Simulation summary

CaCuP (P6<sub>3</sub>/mmc, No. 194), -1% biaxial strain in the (0001) plane; optB88-vdW; density of states within about 0.2 eV of the Fermi level: 0.166 states/eV per atom
NiSi2 (Fm-3m), at 1.5 GPa; PBEsol; density of states within about 0.2 eV of the Fermi level: 0.292 states/eV per atom; mean Fermi velocity: 6.595 10⁵ m/s
rhodium metal (Fm-3m, No. 225); r2SCAN; density of states within about 0.2 eV of the Fermi level: 1.248 states/eV per atom; mean Fermi velocity: 6.346 10⁵ m/s; melting point: 1977 K [measured: melting point = 2239 K (fcc)]
FeNiB (Fmmm, No. 69), -1.5% uniaxial strain along [001]; PBEsol; density of states within about 0.2 eV of the Fermi level: 0.854 states/eV per atom; spin polarisation near the Fermi level: -11.96 %; largest spin moment on one atom: 1.580 μB; energy relative to the unstrained cell: 1.902 meV/atom; uniaxial stress, positive in tension: -4.757 GPa
MnCoPdNi (Pmm2, No. 25), -1% biaxial strain in the (001) plane; PBE; density of states within about 0.2 eV of the Fermi level: 0.738 states/eV per atom; mean Fermi velocity: 2.988 10⁵ m/s; spin polarisation near the Fermi level: -55.29 %; largest spin moment on one atom: 3.360 μB; energy relative to the unstrained cell: 2.901 meV/atom; mean in-plane stress, positive in tension: -3.079 GPa
BaTaO<sub>3</sub> (Pm-3m, No. 221), +1% biaxial strain in the (111) plane; rev-vdW-DF2; density of states within about 0.2 eV of the Fermi level: 0.238 states/eV per atom; energy relative to the unstrained cell: 2.707 meV/atom; mean in-plane stress, positive in tension: 3.102 GPa
Ta<sub>3</sub>Ga (Cmmm, No. 65), on the lattice of V3Ga; revPBE; density of states within about 0.2 eV of the Fermi level: 0.674 states/eV per atom; mean Fermi velocity: 5.676 10⁵ m/s
Mg<sub>2</sub>CdFeO<sub>4</sub> (P4/mmm, No. 123), at 10 GPa; PBE; density of states within about 0.2 eV of the Fermi level: 0.369 states/eV per atom; spin polarisation near the Fermi level: -69.78 %; largest spin moment on one atom: 2.514 μB
LiAg<sub>2</sub>Ga (Fm-3m, No. 225), on the lattice of LiAg2Al; LDA; density of states within about 0.2 eV of the Fermi level: 0.259 states/eV per atom; mean Fermi velocity: 12.55 10⁵ m/s
AuBiSe<sub>2</sub> (R-3m, No. 166); PBEsol; density of states within about 0.2 eV of the Fermi level: 0.271 states/eV per atom; mean Fermi velocity: 7.124 10⁵ m/s
LaYCo<sub>4</sub>P<sub>4</sub> (C2/m, No. 12), +2% biaxial strain in the (001) plane, other dimensions held; PBE; density of states within about 0.2 eV of the Fermi level: 0.465 states/eV per atom; spin polarisation near the Fermi level: 5.46 %; largest spin moment on one atom: 0.793 μB; mean in-plane stress, positive in tension: 5.501 GPa
K4PbP2 (R-3m); SCAN; density of states within about 0.2 eV of the Fermi level: 0.934 states/eV per atom
WC-type NbN (P-6m2), +2.4% biaxial strain in the (10-10) plane; PBEsol; density of states within about 0.2 eV of the Fermi level: 0.091 states/eV per atom; mean in-plane stress, positive in tension: 16.37 GPa
SnGe<sub>6</sub>Pb (P3m1, No. 156); LDA; density of states within about 0.2 eV of the Fermi level: 0.127 states/eV per atom
TaNb<sub>2</sub>Se<sub>6</sub> (C2/m, No. 12), +3% biaxial strain in the (001) plane, other dimensions held; PBEsol; density of states within about 0.2 eV of the Fermi level: 0.515 states/eV per atom
HfTaC<sub>2</sub> (P-4m2, No. 115), +2% biaxial strain in the (100) plane; r²SCAN+rVV10; density of states within about 0.2 eV of the Fermi level: 0.311 states/eV per atom; mean Fermi velocity: 6.268 10⁵ m/s; energy relative to the unstrained cell: 12.59 meV/atom; mean in-plane stress, positive in tension: 6.917 GPa
Au<sub>2</sub>PdAg (F-43m, No. 216); optB88-vdW; density of states within about 0.2 eV of the Fermi level: 0.288 states/eV per atom; mean Fermi velocity: 9.369 10⁵ m/s
Ca<sub>3</sub>Hg<sub>2</sub> (P4/mbm, No. 127), +0.75% biaxial strain in the (110) plane; PBE; density of states within about 0.2 eV of the Fermi level: 0.805 states/eV per atom; energy relative to the unstrained cell: 0.545 meV/atom; mean in-plane stress, positive in tension: 0.344 GPa
C49 titanium disilicide (Cmcm, No. 63), +2% uniaxial strain along [010]; LDA; density of states within about 0.2 eV of the Fermi level: 0.269 states/eV per atom
ZrNiSi<sub>2</sub> (Pmn2<sub>1</sub>, No. 31), -3% uniaxial strain along [001]; PBE; density of states within about 0.2 eV of the Fermi level: 0.273 states/eV per atom; energy relative to the unstrained cell: 8.707 meV/atom; uniaxial stress, positive in tension: -6.758 GPa
TiHfC2 (R-3m); PBE; density of states within about 0.2 eV of the Fermi level: 0.147 states/eV per atom
InPbTe (R-3m, No. 166); LDA; density of states within about 0.2 eV of the Fermi level: 0.226 states/eV per atom
WMo<sub>6</sub> (R-3, No. 148), -3% biaxial strain in the (0001) plane; revTPSS; density of states within about 0.2 eV of the Fermi level: 0.582 states/eV per atom
Zr<sub>2</sub>CIn MAX phase; PBE; density of states within about 0.2 eV of the Fermi level: 0.281 states/eV per atom
RuCoNiGe<sub>6</sub> (Imm2, No. 44), on the lattice of RuCoNiSi6; PBE; density of states within about 0.2 eV of the Fermi level: 0.351 states/eV per atom
α-NiS (P63/mmc), +2% uniaxial strain along [1-100], other dimensions held; PBE; density of states within about 0.2 eV of the Fermi level: 0.640 states/eV per atom; mean Fermi velocity: 3.429 10⁵ m/s
Nb3Co3Ge2Si (P-62m), -3% biaxial strain in the (10-10) plane, other dimensions held; PBE; density of states within about 0.2 eV of the Fermi level: 0.697 states/eV per atom; spin polarisation near the Fermi level: -0.83 %; largest spin moment on one atom: 0.432 μB
Cd<sub>3</sub>B<sub>2</sub>Ge<sub>3</sub>C<sub>2</sub> (P-6m2, No. 187); LDA; density of states within about 0.2 eV of the Fermi level: 0.340 states/eV per atom
FeCo2Ni (P4/mmm); PBEsol; density of states within about 0.2 eV of the Fermi level: 0.929 states/eV per atom; mean Fermi velocity: 3.259 10⁵ m/s; spin polarisation near the Fermi level: -56.32 %; largest spin moment on one atom: 2.602 μB; Drude plasma energy (mean over directions): 6.231 eV; Drude plasma energy (in the basal plane): 6.177 eV
MoPtS<sub>2</sub>Te<sub>2</sub>, two-dimensional crystal; PBE; density of states within about 0.2 eV of the Fermi level: 0.733 states/eV per atom
CaZrPd4Bi2 (R-3m), +1.5% biaxial strain in the (0001) plane; LAK; density of states within about 0.2 eV of the Fermi level: 0.203 states/eV per atom
AgCuNiSn (F-43m); WC; density of states within about 0.2 eV of the Fermi level: 0.400 states/eV per atom; mean Fermi velocity: 8.248 10⁵ m/s